Calculated properties

compound; case; method; remark; result
a-Si₃N₄ with 4.3 NH₂/nm² and 4.3 NH/nm²; "I atom (in a molecule with no bond to the surface; accepting an H bond from N) of intact adsorbed SiH2I2, at a coverage of 0.86/nm²"; r²SCAN ΔSCF on r²SCAN+rVV10 geometries; "its lab check passed, but had no case like this; one small patch, and a learned potential made the glass; the surface is metastable, as it has a lower form; partly dissociated, with a bond stretched by over 18%"; I 3d5/2 XPS binding energy referred to the vacuum level of the surface before adsorption and calibrated to a single measured peak 622.15 eV
SiO₂(101) (α-cristobalite, single SiOH: 4.9 nm⁻²); "I atom (in HHfI2O; bonded to Hf; one of 2 alike) of the adsorbed product of the step O-HfI3* + H2O → O-HfI2(OH)* + HI (earlier: HfI4 binds at O-H and loses I as HI), at a coverage of 0.61/nm²"; HSE06 ΔSCF on r²SCAN+rVV10 geometries; "its lab check passed, but had no case like this; the product may have lower forms"; I 3d5/2 XPS binding energy referred to the vacuum level of the surface before adsorption and calibrated to a single measured peak 625.37 eV
(111) face of TiN with a full O adlayer, one-third H-capped, occupying the positions of the missing next N layer; "I atom (bonded to Hf; accepting an H bond from O; one of 4 alike) of intact adsorbed HfI4, at a coverage of 1.08/nm²"; PBEsol ΔSCF on r²SCAN+rVV10 geometries; "its lab check passed, but had no case like this; an idealized termination"; binding energy of the I 3d5/2 photoemission line (zero at the Fermi level, calibrated using one measured line) 619.41 eV
Ru(0001) slab with an ordered (2×2) overlayer of O adatoms in threefold hcp positions (¼ monolayer); I atom (bonded to 3 Ru of the surface) of reacted SiH2I2 (split into HISi (on O and Ru), H (on Ru) and I (on Ru)), at a coverage of 0.99/nm²; RPBE ΔSCF on r²SCAN+rVV10 geometries; "its lab check passed, but had no case like this; other products may be lower"; binding energy of the I 3d5/2 photoemission line (zero at the Fermi level, calibrated using one measured line) 619.76 eV
bare W(110) surface; "I atom (bonded to 3 W of the surface; one of 2 alike) of reacted SiH2I2 (split into SiH2 (on W) and 2 × I (on W)), at a coverage of 0.88/nm²"; PBEsol ΔSCF on r²SCAN+rVV10 geometries; "its lab check passed, but had no case like this; other products may be lower"; binding energy of the I 3d5/2 photoemission line (zero at the Fermi level, calibrated using one measured line) 620.37 eV
hydroxylated (0001) surface of α-Al₂O₃ with a bridging OH density of 15.3 nm⁻²; "I atom (in HfI3; bonded to Hf; accepting 2 H bonds from O; one of 3 alike) of the adsorbed product of the step O-H* + HfI4 → O-HfI3* + HI, at a coverage of 0.73/nm²"; r²SCAN ΔSCF on r²SCAN+rVV10 geometries; "its lab check passed, but had no case like this; the product may have lower forms"; I 3d5/2 XPS binding energy referred to the vacuum level of the surface before adsorption and calibrated to a single measured peak 623.24 eV
(111) surface of iridium with 25% of its fcc hollows occupied by oxygen in a 2×2 superstructure; I atom (bonded to 3 Ir of the surface) of reacted HfI4 (split into HfI3 (on Ir and O) and I (on Ir)), at a coverage of 0.98/nm²; PBEsol ΔSCF on r²SCAN+rVV10 geometries; "its lab check passed, but had no case like this; other products may be lower"; binding energy of the I 3d5/2 photoemission line (zero at the Fermi level, calibrated using one measured line) 619.83 eV
gaseous trifluoroiodomethane (CF3I); I atom (bonded to C), one molecule in free space; r²SCAN ΔSCF on r²SCAN+rVV10 geometries; -; "I 3d5/2 BE (vs. E_vac, one-point calibration to experiment) 627.61 eV; chemical shift ΔEb of the iodine 3d5/2 binding energy relative to iodine bonded to hydrogen in HI vapour 0.05 eV; I 3d5/2 BE shift, initial-state part (reference: I bonded to H in gas-phase HI) 0.45 eV; core-hole screening part of the I 3d5/2 CLS relative to I bonded to H in an isolated HI molecule -0.40 eV"
a-HfO₂ functionalized with OH at 6.7 groups/nm²; I atom (bonded to Hf, and to Hf of the surface) of intact adsorbed HfI4, at a coverage of 0.84/nm²; r²SCAN ΔSCF on r²SCAN+rVV10 geometries; "its lab check passed, but had no case like this; one small patch, and a learned potential made the glass"; I 3d5/2 XPS binding energy referred to the vacuum level of the surface before adsorption and calibrated to a single measured peak 623.56 eV
a-InGaZnO₄ functionalized with OH at 6.9 groups/nm²; "I atom (bonded to Zn of the surface; accepting an H bond from O) of reacted SiH2I2 (split into SiH2 (on O), I (on Zn) and I (on In)), at a coverage of 0.86/nm²"; r²SCAN ΔSCF on r²SCAN+rVV10 geometries; "its lab check passed, but had no case like this; one small patch, and a learned potential made the glass; the surface is metastable, as it has a lower form; other products may be lower"; I 3d5/2 XPS binding energy referred to the vacuum level of the surface before adsorption and calibrated to a single measured peak 623.86 eV
bare NiSi (010) substrate (Pnma axes, b < a, c); I atom (bonded to Si of the surface) of intact adsorbed SiH2I2, at a coverage of 0.89/nm²; r²SCAN ΔSCF on r²SCAN+rVV10 geometries; "its lab check passed, but had no case like this; the thin slab distorts; the surface is metastable, as it has a lower form; partly dissociated, with a bond stretched by over 18%; at best metastable, as a reacted form is lower"; binding energy of the I 3d5/2 photoemission line (zero at the Fermi level, calibrated using one measured line) 619.66 eV
2×1-reconstructed Si(100) slab with both atoms of every dimer singly Cl-terminated; I atom (bonded to Si of the surface) of reacted HfI4 (split into ClHfI3 (with Cl from the slab, with no bond to the surface) and I (on Si)), at a coverage of 0.85/nm²; PBEsol ΔSCF on r²SCAN+rVV10 geometries; "its lab check passed, but had no case like this; other products may be lower"; I 3d5/2 XPS binding energy referred to the vacuum level of the surface before adsorption and calibrated to a single measured peak 624.96 eV
clean NiAl(110); I atom (bonded to Ni and Al of the surface) of reacted SiI4 (split into Si (on Al and Ni) and 4 × I (on Al and Ni)), at a coverage of 1.08/nm²; r²SCAN ΔSCF on r²SCAN+rVV10 geometries; "its lab check passed, but had no case like this; other products may be lower"; binding energy of the I 3d5/2 photoemission line (zero at the Fermi level, calibrated using one measured line) 619.25 eV
gaseous silicon tetraiodide (SiI4); "I atom (bonded to Si; one of 4 alike), one molecule in free space"; HSE06 ΔSCF on r²SCAN+rVV10 geometries; -; "I 3d5/2 BE (vs. E_vac, one-point calibration to experiment) 626.53 eV; chemical shift ΔEb of the iodine 3d5/2 binding energy relative to iodine bonded to hydrogen in HI vapour -1.03 eV"
gaseous gallium triiodide (GaI3); "I atom (bonded to Ga; one of 3 alike), one molecule in free space"; PBEsol ΔSCF on r²SCAN+rVV10 geometries; its lab check passed, but lacked some of these elements; "I 3d5/2 BE (vs. E_vac, one-point calibration to experiment) 626.51 eV; chemical shift ΔEb of the iodine 3d5/2 binding energy relative to iodine bonded to hydrogen in HI vapour -1.05 eV"
bare Mo(110) surface; "I atom (bonded to Hf, and to 3 Mo of the surface; one of 3 alike) of intact adsorbed HfI4, at a coverage of 0.89/nm²"; PBEsol ΔSCF on r²SCAN+rVV10 geometries; "its lab check passed, but had no case like this; partly dissociated, with a bond stretched by over 18%"; binding energy of the I 3d5/2 photoemission line (zero at the Fermi level, calibrated using one measured line) 620.54 eV